{"compound": "wurtzite beryllium oxide", "space_group": "No. 186", "system": "B on the O site (B_O)", "method": "r2SCAN meta-GGA", "remark": "the spin is unsure", "number of unpaired electrons in the +5 charge state": 0.0, "number of unpaired electrons in the +3 charge state": 0.0, "number of unpaired electrons in the +2 charge state": 1, "number of unpaired electrons in the +1 charge state": 0.0, "number of unpaired electrons in the 0 charge state": 3, "number of unpaired electrons in the -1 charge state": 2}
{"compound": "gas-phase electron–CClBr2I collision process yielding the CClBrI⁺ fragment ion, a neutral Br atom and 2 free electrons", "method": "r2SCAN-D4//ωB97X-D3(BJ)", "thermochemical threshold E_th(0 K) [eV]": 9.78}